Simulation summary

With HSE06, we obtain for a substitutional Ge dopant adjacent to a substitutional Be dopant in cubic diamond (carbon) (charge -1, spin 1/2, about C3v symmetry, nucleus: C with 4 C at 1.54 to 1.56 Å, 4.22 Å from the atom with the most spin, mean of 3 alike) an isotropic ¹³C hyperfine coupling a of 7.58 MHz, an axial ¹³C hyperfine coupling b (A∥ = a + 2b) of 0.61 MHz, a net spin on the atom (in its Voronoi cell) of 0.004 electrons, a net s spin on the atom (in its PAW sphere) of 0.001 electrons and a net p spin on the atom (in its PAW sphere) of 0.002 electrons.
With DD-PBE0 on HSE06 geometries, we obtain for a N substitutional on C adjacent to a Mg substitutional on Si in 4H-silicon carbide (4H polytype, charge +1, spin 1, on the hexagonal site of C and the quasi-cubic site of Si, about Cs symmetry, nucleus: C with 4 Si at 1.88 to 1.90 Å, 2.9 Å from the atom with the most spin, mean of 2 alike) an isotropic ¹³C hyperfine coupling a of 4.30 MHz, an axial ¹³C hyperfine coupling b (A∥ = a + 2b) of 3.12 MHz and a net spin on the atom (in its Voronoi cell) of 0.058 electrons.
Calculations on Be on Al's site next to C on N's site in wurtzite AlN (P63mc) (charge -1, spin 1/2, about C3v symmetry, nucleus: C with 3 Al at 1.90 Å, part of the defect and with the most spin) with HSE06 yield an isotropic ¹³C hyperfine coupling a of 37.2 MHz, an axial ¹³C hyperfine coupling b (A∥ = a + 2b) of 55.8 MHz, a net spin on the atom (in its Voronoi cell) of 0.651 electrons, a net s spin on the atom (in its PAW sphere) of 0.016 electrons and a net p spin on the atom (in its PAW sphere) of 0.313 electrons.